Within r2SCAN, CeMgS3 (P21/m) is found to have a VB1–VB2 splitting of 0.81 eV.
Within r2SCAN+rVV10, orthorhombic Ba3 Cl1 Ga1 Se4 (Pnma) is found to have a VB1–VB2 splitting of 0.00 eV.
C20H24CdCl2N8 (P-1) was studied in r2SCAN+rVV10, where its VB1–VB2 splitting equals 0.04 eV.
monoclinic BaY2F8 (barium yttrium fluoride) (C2/m) was studied in r2SCAN, where its VB1–VB2 splitting equals 0.20 eV.
Within r2SCAN, orthorhombic MgSn2O5 (magnesium tin oxide) (Cmcm) is found to have a VB1–VB2 splitting of 0.14 eV.
triclinic C5H9NO3S (P-1) was studied in r2SCAN+rVV10, where its VB1–VB2 splitting equals 0.22 eV.
Rb2NaRhCl6 (P-3m1) was studied in r2SCAN+rVV10, where its VB1–VB2 splitting equals 0.00 eV.
orthorhombic Ba3Ca3Cr2N8 (barium calcium chromium nitride) (P212121) was studied in r2SCAN, where its VB1–VB2 splitting equals 0.00 eV.
Within r2SCAN+rVV10, triclinic Cs4Ga2S5 (cesium gallium sulfide) (P-1) is found to have a VB1–VB2 splitting of 0.00 eV.
orthorhombic Y2PdO4 (yttrium palladium oxide) (Pbca) was studied in r2SCAN, where its VB1–VB2 splitting equals 0.00 eV.
Within r2SCAN, monoclinic O9 P2 Te2 (Cc) is found to have a VB1–VB2 splitting of 0.08 eV.
Within r2SCAN+rVV10, triclinic C12H14N2O4Zn (P-1) is found to have a VB1–VB2 splitting of 0.14 eV.